Calculated properties

r²SCAN gives monoclinic TmWN₃ (space group C2/c) a ΔEf of -1.23 eV per atom.
r²SCAN predicts that tetragonal Y₂AlSi₂ (space group P4/mbm) has a ΔEf of -0.77 eV per atom.
r2SCAN+rVV10 gives Ba3TaAs3Se (space group R3m) a ΔEf of -1.24 eV per atom.
r2SCAN+rVV10 predicts that Mg9Sb2AsN3 (space group P4/mmm) has a ΔEf of -0.82 eV per atom.